AlP in R-3m by DFT-PBE => V/N 21.5 Å^3/atom
monoclinic AlGa2N3 (aluminum gallium nitride) in Cc, No. 9 by TASK => hole effective mass m_h* harmonically averaged over directions 0.517 m0
tetragonal La2BiAlO6 (lanthanum bismuth aluminum oxide) in P4/mmm, No. 123 by DFT-r2SCAN (remark: doubtful: it includes the strain energy of another functional's geometry) => E_f -2.60 eV/atom
tetragonal Ti2CN in P4/mmm, No. 123, +2% biaxial strain in the (001) plane by MACE-MPA-0 (machine-learned potential) => V/N 10.2 Å^3/atom